Simulation summary

We ran r2SCAN+rVV10 with HSE06 band edges on Fm-3m GeTe(100) deposited on Pm-3m BaSnO3(100) and found that its barrier height for holes going from GeTe to BaSnO3 is 3.18 eV and its barrier height for electrons going from BaSnO3 to GeTe is 0.875 eV.

When R3c BiFeO3(11-20) deposited on Pnma SrTa2O6(100) is calculated with r2SCAN+rVV10 with HSE06 band edges, the barrier height for holes going from BiFeO3 to SrTa2O6 is 1.04 eV and the barrier height for electrons going from SrTa2O6 to BiFeO3 is -0.383 eV.